First-principles data

## orthorhombic B1 In1 P1 Sb1 in Pmm2
PET-MAD-S 1.6 (machine-learned potential) results
lowest ω$_{opt}$(Γ) (< 0 if imaginary): 70.70 cm-1